According to hybrid DFT (HSE06), Au2TeS (space group Cmc21) has a density of states within about 0.2 eV of the Fermi level of 0.209 states/eV per atom. According to vdW-DF-cx, tetragonal Ti$_{4}$Ru (space group I4/m) has a density of states within about 0.2 eV of the Fermi level of 1.328 states/eV per atom. According to optB88-vdW, ZrTiTe4 (space group P2/m) (-1% uniaxial strain along [001]) (remark: doubtful) has a density of states within about 0.2 eV of the Fermi level of 0.375 states/eV per atom. According to optB88-vdW, HfTiSe2Te2 (space group P-3m1) (+1.5% uniaxial strain along [11-20]) has a density of states within about 0.2 eV of the Fermi level of 0.486 states/eV per atom, an energy relative to the unstrained cell of 1.591 meV/atom and a uniaxial stress, positive in tension of 1.266 GPa. According to AM05, tetragonal Zr$_{2}$CuZn (space group P4/mmm) (same cell size and shape as Zr$_{2}$AuZn) has a density of states within about 0.2 eV of the Fermi level of 1.131 states/eV per atom and a mean Fermi velocity of 3.171 10⁵ m/s. According to revTPSS, orthorhombic Sr$_{2}$BeP$_{2}$ (space group Cmc2$_{1}$) has a density of states within about 0.2 eV of the Fermi level of 0.079 states/eV per atom. According to DFT (LDA), tetragonal AlRh (space group I4$_{1}$/amd) has a density of states within about 0.2 eV of the Fermi level of 0.797 states/eV per atom and a mean Fermi velocity of 4.074 10⁵ m/s. According to r²SCAN+SOC, D022 TaNi$_{3}$ (under biaxial strain of -1.2% in the (100) plane) has a density of states within about 0.2 eV of the Fermi level of 0.370 states/eV per atom, a mean Fermi velocity of 4.460 10⁵ m/s, an energy relative to the unstrained cell of 3.371 meV/atom and a mean in-plane stress, positive in tension of -3.789 GPa. According to r²SCAN+SOC, hexagonal LaRh$_{3}$Ga$_{2}$ (space group P6/mmm) (remark: doubtful) has a density of states within about 0.2 eV of the Fermi level of 0.559 states/eV per atom. According to DFT-PBEsol, monoclinic Cu$_{2}$ZnGeSe$_{3}$Te (space group Cm) has a density of states within about 0.2 eV of the Fermi level of 0.072 states/eV per atom. At the vdW-DF3-opt2 level, trigonal BaLaPd$_{2}$Sb$_{2}$ (space group P$\bar{3}$m1) shows a density of states within about 0.2 eV of the Fermi level of 0.362 states/eV per atom. According to BEEF-vdW, orthorhombic Ca$_{3}$Ag$_{2}$Ga (space group Cmmm) has a density of states within about 0.2 eV of the Fermi level of 0.577 states/eV per atom.